crystal  space group  case  method  calculated E_gap [eV]
TaNb2B4 (tantalum niobium boride)  Immm  -  DFT-PBEsol  0.00
ordered Sc0.2In0.8N  Cm  (010) surface plane, 5.3 Å thick film  optB88-vdW  0.55
Zr-Al compound Zr2Al3  P4/m  (110) surface plane, 18.7 Å thick film  hybrid DFT (HSE06)  0.00
La-Pd-Al compound LaPd5Al2  I4/mmm  (100) surface plane, 10.4 Å thick film  HSEsol  0.00
BiTe2Br4  P-1  freestanding sheet, 1 ML  HISS+SOC  1.69
Ni-Rh-Ag-Cu compound NiRh3Ag2Cu6  I4mm  -  hybrid DFT (HSE06)  0.00
KCaBiI6 (potassium calcium bismuth iodide)  P312  -  hybrid DFT (HSE06)  3.70
Y-Pt-Zn-Al compound YPtZnAl2  I4mm  -  hybrid DFT (HSE06)  0.00